compound; space group; theory; remark; highest-frequency Γ mode without LO–TO splitting [cm^-1]
W3VN4; Fmm2; SevenNet-l3i5 (machine-learned potential); without LO-TO splitting; 625
Pd2CoGe4; No. 12; MACE-MPA-0 (machine-learned potential); without LO-TO splitting; 221